Calculated properties

SrLaPb6 in P4/mmm | r2SCAN | spin polarisation of the current, negative for the minority spin 0.00 % | lowest plasma frequency of any direction 5.49 eV | highest plasma frequency of any direction 6.27 eV | resistivity times mean free path 12.9 10⁻¹⁶ Ω m² | resistivity times mean free path, along the best axis 11.0 10⁻¹⁶ Ω m² | resistivity times mean free path, along the worst axis 14.2 10⁻¹⁶ Ω m²
CaNb2O6 in P21/c, (012) surface | r2SCAN | surface energy 0.8 J/m2
Ca2 K2 O7 Si2 in C2/m, No. 12 | r2SCAN | bulk modulus 80 GPa
Ca5 Cd2 in Ibam, No. 72 | r2SCAN | density 3.00 g/cm³ | energy above competing phases 22 meV/atom | cohesive energy 1.99 eV/atom | states at Fermi level 1.03 per eV per atom
Cd2Sn2Bi3P in C2, temperature: 300 | Boltzmann equation in PET-MAD, on a structure that the potential relaxed and DFT didn't | mean width of the phonons, as a share of their frequency, at 300 K by the Boltzmann equation in a learned potential 1.88 % | share of the lattice thermal conductivity that is tunnelling between modes at 300 K by the Boltzmann equation in a learned potential 2.48 % | share of the heat-carrying phonons' scattering that is by four-phonon collisions at 300 K by the Boltzmann equation in a learned potential 16.6 % | free path beyond which half of the heat is carried at 300 K by the Boltzmann equation in a learned potential 48.4 nm
Ge1 Si1 Zr1 in Cmcm, No. 63, spin-orbit: if heavy | linear response in r2SCAN | electron-phonon coupling λ in r2SCAN, with any correction for spin-orbit coupling 0.20
Sm3GaO6 in Cmc21 | r2SCAN, for one domain at 0 K | size of the longitudinal piezoelectric coefficient d along c 0.9 pC/N
B4 Ta3 W1 in Amm2, No. 38 | r2SCAN | formation energy -0.8 eV/atom
TlSe-type thallium indium sulfide in I4/mcm, No. 140 | r2SCAN+rVV10 | formation energy -0.7 eV/atom
infinite-layer CaCuO2 | r2SCAN+U | net magnetic moment 0.0 μB/atom
zincblende aluminium arsenide | r2SCAN | electronic permittivity by r2SCAN 8.20; vs observed: electronic permittivity = 8.16 (sphalerite, extrapolated to high frequency)
TaRu4Ga3 in I4/mmm | r2SCAN | spin polarisation of the current, negative for the minority spin 0.00 % | lowest plasma frequency of any direction 4.33 eV | highest plasma frequency of any direction 4.98 eV | resistivity times mean free path 12.2 10⁻¹⁶ Ω m² | resistivity times mean free path, along the best axis 11.9 10⁻¹⁶ Ω m² | resistivity times mean free path, along the worst axis 12.9 10⁻¹⁶ Ω m²
chalcopyrite silver aluminum disulfide | a thermal average over PBEsol's bands (fitted to HSE06's) | electrons' conductivity mass on HSE06's bands 0.252 mₑ
Ca2 Hf7 O16 in R-3, No. 148, temperature: 300, grain: 20 | Boltzmann equation in PET-MAD, on a structure that the potential relaxed and DFT didn't | share of the lattice thermal conductivity that is tunnelling between modes at 300 K by the Boltzmann equation in a learned potential 10.48 % | share of the heat-carrying phonons' scattering that is by four-phonon collisions at 300 K by the Boltzmann equation in a learned potential 3.4 % | free path beyond which half of the heat is carried at 300 K by the Boltzmann equation in a learned potential 45.9 nm | lattice thermal conductivity along a at 300 K by the Boltzmann equation in a learned potential 5.69 W/(m K) | lattice thermal conductivity along b at 300 K by the Boltzmann equation in a learned potential 5.69 W/(m K) | lattice thermal conductivity along c at 300 K by the Boltzmann equation in a learned potential 5.11 W/(m K)
Mn4Al11 in P-1, (1-20) surface | r2SCAN | surface energy 1.5 J/m2
alpha-PbO2-type magnesium difluoride | r2SCAN | bulk modulus 102 GPa; vs observed: bulk modulus = 69 GPa (α-PbO2 type)